According to r2SCAN+rVV10, the reaction Ru(EtCp)* + H2 → RuH* + EtCpH on amorphous MoO3 with 4.1 OH per nm² (a model of molybdenum's native oxide), carrying the product of O-H* + Ru(EtCp)(NC4H4) → O-Ru(EtCp)* + pyrrole (slab cell with a surface area of 1.46 nm²) (remark: not checked against measurements; from a constrained structure, not a true saddle; one patch of a glass that a learned potential made; the precursor's own reaction is doubtful) has an Ea from the adsorbed state of 0.41 eV and a ΔETS (vs. separated reactants) of 0.32 eV.
According to transition-state theory on rev-vdW-DF2//r2SCAN+rVV10, tetrakis(tert-butoxo)hafnium adsorbed on chlorinated m-HfO2(-111) (2.3 terminal Cl/nm², 6.9 bridging Cl/nm²) (slab cell with a surface area of 1.31 nm²) (remark: not checked against measurements; includes the strain of a crowded layer) has an Arrhenius E_des for intact molecular desorption at 250 °C of 0.77 eV, a log10(k_des/s⁻¹) for molecular desorption at 150 °C of 10.0, a log10(k_des/s⁻¹) for molecular desorption at 250 °C of 11.8 and a log10(k_des/s⁻¹) for molecular desorption at 350 °C of 12.9.
According to RPBE//r2SCAN+rVV10, a full inhibitor layer of CF3C2H4SH (bound by CF3C2H4SH → C3H4SF3* + ½ H2) on TiN(100) (clean surface) (A = 1.78 nm², θ = 5.6 molecules nm⁻²) (remark: r2SCAN+rVV10 missed its lab check on layers' densities and losses; its electronic state is in doubt; the full layer is bonded otherwise than a lone molecule) has a mean ΔE_rxn per molecule of 0.21 eV.
According to r2SCAN+rVV10, MoCl5 adsorbed on a full inhibitor layer of thiophene (bound by thiophene → C4H4S*; 2.6 per nm²) on bare Mo(110) (1.54 nm² cell) (remark: not checked against measurements) has an adsorption energy of the intact molecule, negative when bound of -2.58 eV.